Computed values

Crystal, Functional, Interfacial energy σ [J/m^2]
film of ruthenium on indium arsenide (001), r²SCAN, 1.24
film of europium on zinc sulfide (110), r²SCAN, -4.09
film of ruthenium dioxide on beryllium telluride (001), r²SCAN, -4.01
PtSi on In2AsP(110), r²SCAN, 0.695
film of α-FeSi₂ on InAlP₂(001), r²SCAN, 1.80
film of scandium on zinc sulfide (110), r²SCAN, -2.88
film of holmium on cadmium selenide (0001), r²SCAN, -2.50
film of Er₃Si₅ on indium arsenide (110), r²SCAN, -0.226